Simulation summary

trigonal TiNb3Se8 (titanium niobium selenide) (#164) (in the TiNb3S8 lattice) was studied in r2SCAN+D3(BJ), where its density of states within about 0.4 eV of the Fermi level equals 0.471 states/eV per atom.